PBEsol on HSE06 geometries predicts that Na at an interstitial site adjacent to Si-site Ge (Na(i)–Ge(Si)) in α-quartz SiO2 (P3_221, no. 154) (charge 0, spin 1/2, about C1 symmetry, nucleus: Si with 4 O at 1.60 to 1.63 Å, 3.06 Å from the atom with the most spin) (remark: this charge is never the stable one; the isotropic part lacks core polarization) has an isotropic ²⁹Si hyperfine parameter A_iso of 4.87 MHz and an anisotropic ²⁹Si hyperfine constant b (A∥ = a + 2b) of -0.78 MHz.